OsPbCl6 in C2/c was studied in r2SCAN+rVV10, where its volume per atom equals 24.7 Å^3/atom.

Within r2SCAN meta-GGA, SnTiLa in P4/nmm is found to have an average Bader volume of La of 27.5 Å3, an average Bader volume of Ti of 16.3 Å3 and an average Bader volume of Sn of 38.0 Å3.

Mg2Pt3In in P-3m1 was studied in r2SCAN meta-GGA, where its ε_1 at 633 nm equals -8.3 and its imaginary part of the dielectric function at 633 nm equals 11.

Cs3Tl2PuO6 in C2/m was studied in r2SCAN+U, where its first-neighbor distance r(Pu–O) equals 1.92 angstrom, its first-neighbor distance r(Tl–O) equals 2.53 angstrom and its first-neighbor distance r(Cs–O) equals 2.90 angstrom.

Within r2SCAN+rVV10 shifted to the HSE06 gap, Na2PbPuSe4 in P2/m is found to have a n (λ = 589 nm, E at 5° to c) of 2.61, a RI at 589 nm (almost normal to the bc plane) of 2.73 and an index of refraction along b at a wavelength of 589 nm of 2.83.

zinc dihydroxide in P212121 was studied in r2SCAN meta-GGA, where its V_zz(Zn) equals -1.91 ×10²¹ V/m², its EFG asymmetry parameter η at the Zn site equals 0.17, its Zn quadrupolar coupling constant C_Q (absolute value) equals 5.62 MHz and its highest-frequency Zn NQR line equals 1.68 MHz.

Within r2SCAN+U, LaBiMn2O6 in Pmc21 is found to have a density of states effective mass for electrons of 1.2 m_0, a conduction band effective density of states N_c at 300 K of 3.2e+19 cm⁻³, an energy separation to the next conduction band of the same spin of 1.21 eV, an E_CBM(opposite spin) − E_CBM of 2.24 eV, a hole effective mass m_p* of 2.1 m_0 and a hole density-of-states effective mass of 3.2 m_0.

Within r2SCAN meta-GGA, Nb3ZrMg2N6 in C2/m is found to have an average Mg Bader charge of 1.73 e, an average Zr Bader charge of 2.19 e, an average Nb Bader charge of 1.94 e and an average N Bader charge of -1.91 e.

Within r2SCAN meta-GGA, AgCu4Ca in F-43m is found to have a bulk modulus of 100 GPa.

Pd2LiO4 in Imma was studied in r2SCAN meta-GGA, where its average electron effective mass equals 0.94 m_0.

lanthanum monogermanide in Cmcm was studied in r2SCAN meta-GGA (remark: metallic, and in good metals electrons carry most of the heat), where its K/G equals 1.62, its longitudinal speed of sound equals 4.32 km s⁻¹, its speed of sound (transverse waves) equals 2.52 km s⁻¹, its average sound velocity equals 2.79 km s⁻¹, its T_D equals 277 K and its theoretical minimum κ_L equals 0.58 W/m-K.

C11H10Br2O3 in P21 was studied in r2SCAN+rVV10, where its first-neighbor distance r(H–O) equals 0.97 angstrom, its first-neighbor distance r(C–H) equals 1.08 angstrom, its first-neighbor distance r(C–O) equals 1.22 angstrom, its shortest C–C bond length equals 1.33 angstrom and its first-neighbor distance r(C–Br) equals 1.87 angstrom.

Within r2SCAN+U, VMgTl2F6 in Fm-3m is found to have an average Bader volume of Tl of 24.0 Å3, an average Bader volume of Mg of 4.6 Å3, an average Bader volume of V of 10.2 Å3 and an average Bader volume of F of 13.1 Å3.

Within r2SCAN meta-GGA, CaMgGa2 in P4/mmm is found to have a ratio of absorption cross-section to particle volume for a small sphere suspended in water at wavelengths of 400 to 700 nm of 21 μm²/μm³ and a ratio of absorption cross-section to particle volume for a small sphere suspended in water at wavelengths of 700 to 1350 nm of 2.0 μm²/μm³.

CmI2Cl in C2/m was studied in r2SCAN+rVV10 shifted to the HSE06 gap, where its long-wavelength refractive index equals 1.93, its high-frequency dielectric constant ε_∞ equals 3.72, its n(589 nm) equals 1.98, its Δn(λ → ∞) equals 0.094, its Δn at 589 nm equals 0.110 and its reciprocal dispersive power equals 23.

elemental manganese in P63/mmc was studied in r2SCAN meta-GGA, where its shortest Mn–Mn bond length equals 2.37 angstrom.

Within r2SCAN meta-GGA, Ir5Zr4Ca in P4/mmm is found to have an average Bader volume of Ca of 13.2 Å3, an average Bader volume of Zr of 12.4 Å3 and an average Bader volume of Ir of 24.4 Å3.

Within r2SCAN meta-GGA, GaPtPd3 in Pnma is found to have a reflectance at 450 nm of 56 %, a reflectance at 550 nm of 61 %, a reflectance at 633 nm of 64 % and a reflectance at 650 nm of 64 %.

Within r2SCAN+U, Co2O5As in Pnnm is found to have a maximum spin moment within an atomic sphere of 2.38 μB, a mean spin-splitting energy over the uppermost 1 eV of the occupied bands of 0.017 eV, a mean spin-splitting energy over the first 1 eV of the unoccupied bands of 0.009 eV and an E(best non-AM order) − E(best AM order) of 1.0 meV per magnetic atom.

Within HSE06 hybrid DFT, WK2O3S in C2/m is found to have a theoretical band gap of 4.63 eV.

Within r2SCAN+rVV10, Cs2TiI4F2 in C2/m is found to have a first-neighbor distance r(Ti–F) of 1.83 angstrom, a first-neighbor distance r(Ti–I) of 2.78 angstrom and a first-neighbor distance r(Cs–F) of 3.15 angstrom.

ZrTeSe4 in C2/m was studied in r2SCAN+rVV10, where its volume per atom equals 26.9 Å^3/atom.

Within r2SCAN+U, GaSnMoO6 in P42nm is found to have a Sn 5p orbital occupancy per atom of 0.8, an occupied Sn 5p band center relative to the valence band maximum of -4.49 eV, a Mo 4d orbital occupancy per atom of 3.4, an occupied Mo 4d band center relative to the valence band maximum of -3.83 eV, an O 2p orbital occupancy per atom of 4.9 and an occupied O 2p band center relative to the valence band maximum of -2.97 eV.

CrY2LiO6 in P21/c was studied in r2SCAN+U, where its hole effective mass m_h* at 11° from [100] equals 3.0 m_0, its m* of holes at 11° from the normal to (001) equals 3.3 m_0 and its hole effective mass along b equals 6.2 m_0.

InTeS in Cmcm was studied in r2SCAN+rVV10, where its CIELAB lightness equals 66, its a* equals -4, its b* equals -2 and its chroma (C*_ab) equals 5.

ScKH2As2O8 in C2/c was studied in r2SCAN meta-GGA, where its first-neighbor distance r(H–O) equals 0.99 angstrom, its first-neighbor distance r(As–O) equals 1.67 angstrom, its first-neighbor distance r(Sc–O) equals 2.06 angstrom and its first-neighbor distance r(K–O) equals 2.70 angstrom.

UCs2I6 in Fm-3m was studied in r2SCAN+U, where its distance to the convex hull equals 0.0 meV atom⁻¹ and its density equals 4.78 g/cm^3.

VMg3N3 in Cmcm was studied in r2SCAN meta-GGA, where its first-neighbor distance r(V–N) equals 1.78 angstrom and its first-neighbor distance r(Mg–N) equals 2.16 angstrom.

Within r2SCAN meta-GGA, CuIr2La4 in C2/m is found to have a second-order elastic constant C46 of 1.1 GPa.

Within r2SCAN meta-GGA, KGaCr2O8 in P-3 is found to have a density of states effective mass for electrons of 3.6 m_0, a conduction band effective density of states N_c at 300 K of 1.7e+20 cm⁻³, a ΔE to next CB of 0.27 eV, a hole effective mass m_p* of 3.7 m_0, a hole density-of-states effective mass of 13 m_0 and an effective valence band density of states (300 K) of 1.1e+21 cm⁻³.

Ba2Ge3 in Imm2 was studied in r2SCAN meta-GGA, where its shortest Ge–Ge bond length equals 2.45 angstrom and its first-neighbor distance r(Ba–Ge) equals 3.42 angstrom.

Within r2SCAN+U, CrNa4SbO6 in C2 is found to have a net magnetization of 0.00 Bohr magnetons per atom.